Crystal & Space group & Functional & ΔE$_f$ [eV per atom] \\
\hline
ZrSnH$_2$ & Pmm2 & PBE & 0.02 \\
RuPt3Ni4Si8 & Pm & PBE & -0.56 \\